Simulation summary

SrZnSb3 (space group C2/m); r²SCAN; formation energy per atom: -0.47 eV per atom
tetragonal ordered Cd0.5Zn0.5Te (space group #115); r2SCAN+rVV10; ρ_calc: 5.76 g/cc; formation energy with respect to competing phases: 12 meV atom⁻¹; cohesive energy (E_coh): 2.52 eV per atom
trigonal Bi2LiAsTe2 (space group #164); r2SCAN+rVV10; bulk elastic modulus: 43 GPa
L21 SnFeNi2; r²SCAN; largest site-resolved magnetic moment: 3.13 μB; saturation magnetic polarisation J_s: 0.00 T; magnitude of the spin polarisation P at the Fermi energy: 0.00 %; energy of the lowest non-ferromagnetic order relative to the ferromagnetic state: -6 meV per magnetic atom
PtTiF7 (space group P1); r2SCAN+rVV10; volume: 13.3 Å3/atom
tetragonal Co11Mn7C2 (space group #84); r²SCAN; volume: 11.3 Å3/atom
triclinic S6O18 (space group #2); GW (G0W0@r2SCAN); computed bandgap: 9.51 eV
tetragonal Fe4C (space group #139); r²SCAN; r²SCAN-calculated μ_0M_s: 2.29 T
Ta2NbN5 (space group Cmcm); r²SCAN; computed bandgap: 1.38 eV
GaHf3N5 (space group C2/m); r²SCAN; ρ_calc: 10.07 g/cc; formation energy with respect to competing phases: 88 meV atom⁻¹; cohesive energy (E_coh): 6.61 eV per atom; density of states at the Fermi energy: 0.08 per eV per atom
monoclinic TiCuLa2O6 (space group #14); HSE06; largest site-resolved magnetic moment: 0.71 μB; saturation magnetic polarisation J_s: 0.00 T; energy of the lowest non-ferromagnetic order relative to the ferromagnetic state: -97 meV per magnetic atom
orthorhombic BiPtAc (space group #62); r²SCAN; net magnetization: 0.00 μB per atom